DFT results

Formula	Symmetry	Case	Functional	Result
TaMn5Al4 (1 1 0) surface	P4/mmm	8.4 Å film	PBEsol	magnetic moment 0.9 μB/atom
Ga2MnWO8 (1 0 0) surface	Cmmm	9.5 Å film	r2SCAN+rVV10	calculated band gap 0.0 eV